DFT results

Formula; Symmetry; Case; Theory; Remark; Result
AsBa₃Cl₃; Pm-3m; -; N12; doubtful; "average ε∞ 4.753; isotropically averaged refractive index n(λ → ∞) 2.180"
AlCaO₆SrTa; F-43m; -; r2SCAN meta-GGA; -; "average ε∞ 4.022; isotropically averaged refractive index n(λ → ∞) 2.006; optical birefringence (extraordinary minus ordinary) 0.000"
ClInS₂Sr; C2/m; -; DFT (PBEsol); -; "average ε∞ 4.789; isotropically averaged refractive index n(λ → ∞) 2.188"
MgZnGeS4; I-4; -; r2SCAN meta-GGA; -; "average ε∞ 5.031; isotropically averaged refractive index n(λ → ∞) 2.243; optical birefringence (extraordinary minus ordinary) 0.079"
CdSeTe₃Zn₃; Amm2; ε_biax = -0.5% in the (010) plane; DFT (PBEsol); doubtful; "average ε∞ 8.787; isotropically averaged refractive index n(λ → ∞) 2.964"
K5RbOTe2; I4mm; -; DFT (PBEsol); -; "average ε∞ 4.330; isotropically averaged refractive index n(λ → ∞) 2.081"
Br₂PSbSr₄; I-4m2; at p = 1 GPa; DFT (PBEsol); doubtful; "average ε∞ 6.972; isotropically averaged refractive index n(λ → ∞) 2.640"
Cl₆InSeTl; I-4; -; r2SCAN meta-GGA; -; "average ε∞ 4.513; isotropically averaged refractive index n(λ → ∞) 2.124"